At the r2SCAN+rVV10 level, single-layer α-In$_2$Se$_3$ (at +4% biaxial strain, uniform polarization reversal at fixed lattice, starting with the fourfold metal below and sixfold above, s is the path length over all atoms) (remark: not checked against measurements) shows an energy relative to the start at s = 0.3 Å of 6.2 meV per 5-atom cell, an energy relative to the start at s = 0.61 Å of 21.3 meV per 5-atom cell, an energy relative to the start at s = 0.92 Å of 42.0 meV per 5-atom cell, an energy relative to the start at s = 1.24 Å of 63.3 meV per 5-atom cell, an energy relative to the start at s = 1.55 Å of 80.8 meV per 5-atom cell and an energy relative to the start at s = 1.86 Å of 93.1 meV per 5-atom cell.